crystal  space group  system  method  remark  result
Sc6Pd2Ga3Sn  I4mm, tetragonal  -  SevenNet-l3i5 (machine-learned potential)  -  enthalpy of formation -0.71 eV per atom
W3SnS7Se  P3m1, trigonal  As_S (site 7 of 7), site fraction 1/21  r2SCAN+rVV10  -  unit-cell parameter a 3.298 angstrom; c-axis length 24.83 angstrom; average distance from the dopant site to its 3 nearest neighbors 2.547 angstrom; per-atom volume change ΔV/V_0 0.188 %
BaPdInSn2  -  (100) film, about 10 Å thick (on the ordered crystal's own axes), with Cd for the outermost In  optPBE-vdW  doubtful  density of states N(E) averaged over approximately E_F ± 0.2 eV 0.457 states/eV per atom
ordered Ta0.875Nb0.125N  P-6m2, hexagonal  -  PBEsol  -  enthalpy of formation -1.26 eV per atom
Ti2InGa  P4/mmm  (110) surface, 4.1 Å film  HSE06  -  density of states N(E) averaged over approximately E_F ± 0.2 eV 1.180 states/eV per atom
Ba2CaMg3  P4/mmm, tetragonal  Zr_Ca, 25% Zr-doped  optB86b-vdW  -  density of states N(E) averaged over approximately E_F ± 0.4 eV 1.004 states/eV per atom
Cs2LuAgBr6  Fm-3m, cubic  neutral O_i, simulation box of 30 atoms  r2SCAN  -  calculated width of the largest electronic gap close to E_F 2.883 eV; calculated energy gap between occupied and unoccupied states 2.883 eV
TlCdCrCl6  P312, trigonal  -  r2SCAN+rVV10  -  largest single-site spin moment (m_max) 2.826 Bohr magnetons
VNiGa (11-20)  P-6m2, hexagonal  10.1 Å slab  MS-PBEl  -  calculated energy band gap 0.00 eV
ordered Ge0.5Si0.5O2 (010)  Pc, monoclinic  14.2 Å slab  PBEsol  -  surface energy σ 1.52 J/m²
BaPt2GeBi (010)  P2_1/m, monoclinic  4.7 Å slab  HISS+SOC  -  calculated energy band gap 0.00 eV
Rb2ZrClBr5  I4mm  Se substituting for Cl, 1 in 4  HSE06  -  net spin magnetization integrated over the cell 1 Bohr magnetons; largest single-site spin moment (m_max) 0.596 Bohr magnetons
Mo3W3Ir4Ni2  Imm2, orthorhombic  -  PBEsol  -  density of states N(E) averaged over approximately E_F ± 0.4 eV 0.779 states/eV per atom; excess enthalpy over a mechanical mixture of P-6m2 Mo3Ir2Ni and P-6m2 W3Ir2Ni 0.132 meV/atom
Cd3S2O  Cc  -  PBEsol  -  excess enthalpy over a mechanical mixture of P63mc CdO and P63mc CdS 26.89 meV/atom
L12 TiPd3  Pm-3m, cubic  Fe_Ti, site fraction 1/8  PET-OMat-S (machine-learned potential)  -  substitution energy 2.10 eV
Ti4C2AsP  P-6m2, hexagonal  neutral V_Ti (site 2 of 2), 32-atom cell, chemical potentials of the pure elements  r2SCAN  -  defect formation energy 4.84 eV
Nb6MoRu  I4/mmm, tetragonal  Au_Ru, site fraction 1/4  HSE12s  -  density of states N(E) averaged over approximately E_F ± 0.4 eV 0.593 states/eV per atom
Pt2Ni (001)  I4_1/amd, tetragonal  22.8 Å slab  r2SCAN  -  avg. NN distance r_NN 2.656 angstrom; slab thickness between the outermost nuclei 21.20 angstrom; minimum interatomic distance 2.619 angstrom
ordered BeSe0.5Te0.5  I-42d, tetragonal  -  HSE06  doubtful: it includes the strain energy of another functional's geometry  enthalpy of formation -0.69 eV per atom
Lu2ScAlO6  C2/m, monoclinic  neutral V_Lu, simulation box of 40 atoms  r2SCAN  -  average nearest-neighbor outward relaxation at the defect site 0.239 angstrom; greatest distance moved by any host atom 0.321 angstrom
tetragonal zircon BiVO4  I41/amd  Hf substituting for Bi, 1 in 6  PBEsol  -  calculated width of the largest electronic gap close to E_F 2.456 eV; calculated energy gap between occupied and unoccupied states 0.000 eV
Cs2RbScF6  -  (110)-cut slab, ~13 Å thick, indexed on the ordered crystal's axes, outermost F replaced by Cl  HSE06  -  ionization energy 6.72 eV
Cd2HgTe3 (010)  Cc, monoclinic  20.7 Å slab  HSE06  -  EA 4.26 eV
MgAg3Ga3  -  (10-11)-cut slab, ~13 Å thick, indexed on the ordered crystal's axes, outermost Ag replaced by Cu  r2SCAN  -  work function Φ 4.32 eV
La4AsTe3  R-3m, rhombohedral  -  SG4  -  calculated energy band gap 0.00 eV
TiCrAlC  P-6m2, hexagonal  neutral Al_Cr, 32-atom cell, chemical potentials of the pure elements  PET-OMat-S (machine-learned potential)  -  defect formation energy 0.93 eV
AgF2H  R-3m  neutral Ag vacancy, 32-atom cell  PBEsol  -  net spin magnetization integrated over the cell 0.999 Bohr magnetons; largest single-site spin moment (m_max) 0.184 Bohr magnetons
K3PtH5  P4/mbm  Li substituting for Pt, 1 in 4  PBEsol  -  net spin magnetization integrated over the cell 0.999 Bohr magnetons; largest single-site spin moment (m_max) 0.094 Bohr magnetons
NiAl2O4  I4_1/amd, tetragonal  -  LDA  -  density of states N(E) averaged over approximately E_F ± 0.4 eV 0.453 states/eV per atom; spin polarization ratio near the Fermi energy -99.66 %; largest single-site spin moment (m_max) 1.580 Bohr magnetons
Hf3Rh2CuGaAl2 (010)  Amm2, orthorhombic  12.4 Å slab  LDA  -  work function Φ 4.04 eV
YSc2Ti3Pt3  Amm2, orthorhombic  -  rev-vdW-DF2  doubtful: it includes the strain energy of another functional's geometry  excess enthalpy over a mechanical mixture of P-62m ScTiPt and P-62m YTiPt 4.627 meV/atom
PdAu6  P4/mmm, tetragonal  neutral Pd_i, simulation box of 28 atoms  r2SCAN  -  density of states N(E) averaged over approximately E_F ± 0.4 eV 0.292 states/eV per atom